Computed values

* Si₃N₄/Al₀.₂₅Ga₀.₇₅N (polar faces), N atom (bonded to 1 Al at 1.89 Å and 3 Ga at 1.93 to 1.98 Å; 3.9 Å from the defect's centre; 1.4 Å into the Al0.25Ga0.75N from the interface at the metal face (0001) of Al0.25Ga0.75N) at interstitial H (charge -1; 2.6 Å into the Al0.25Ga0.75N from the interface at the metal face (0001) of Al0.25Ga0.75N) in a stack: PBEsol ΔSCF on HSE06 geometries (remark: atoms' shifts narrowly missed their lab check; one small model of the interface) N 1s core-level shift (CLS) referenced to the same atom in the defect-free cell -0.30 eV, ΔEB^initial(N 1s) vs. the same atom without the defect -0.29 eV, final-state term of ΔEB(N 1s) relative to the same atom in the defect-free model -0.01 eV
* AlF3, recoiling F atom, α-AlF3 structure, bonded to 2 Al, 176-atom cell at 0 K, kicked along [0.7 0.3 -1 0.95], 28° from pointing at a bonded neighbour, on a line that passes 0.8 Å from the F atom 5.0 Å ahead, one trajectory after a recoil of 42.8 eV: r2SCAN meta-GGA (remark: not checked against measurements) E_stored (relaxed defect configuration) 5.55 eV
* SiH₂Cl adsorbed on a Ni/Si-terminated NiSi(111) slab already carrying 1.3 iPr-amd per nm², 1.54 nm² cell, iPr-amd: N,N'-diisopropylacetamidinate: rev-vdW-DF2 shortest Si_ads–Si_surf distance 2.35 Å, Si–H bond length in the adsorbate 1.50 Å, Si–Cl bond length in the adsorbate 2.11 Å
* α-Al2O3 (R-3c), C on O's site next to Zr on Al's site, charge 0, spin 1/2, about C1 symmetry, nucleus: Zr with 5 O at 2.00 to 2.18 Å and 1 C at 2.04 Å, part of the defect, 2.04 Å from the atom with the most spin: HSE06 hybrid DFT f-orbital spin population in the atom's PAW sphere 0.003 electrons